Calculated properties

Calculations on Hf on Al's site next to a vacancy of O in alpha-Al2O3 (space group R-3c) (charge -1, spin 1, about C1 symmetry, nucleus: Al with 5 O at 1.83 to 2.07 Å, 2.65 Å from the atom with the most spin, mean of 2 alike) with DD-PBE0 on HSE06 geometries (remark: the ground state is unsure) yield a quadrupole coupling constant C_Q(²⁷Al) of -9.08 MHz and a site spin magnetisation (Voronoi-cell integration) of 0.192 electrons.

Calculations on Y on Al's site next to interstitial N in wurtzite AlN (space group P63mc) (charge 0, spin 1/2, about Cs symmetry, nucleus: Al with 4 N at 1.79 to 1.88 Å, 1.79 Å from the atom with the most spin, mean of 2 alike) with r2SCAN on HSE06 geometries yield a quadrupole coupling constant C_Q(²⁷Al) of 5.21 MHz and a site spin magnetisation (Voronoi-cell integration) of 0.020 electrons.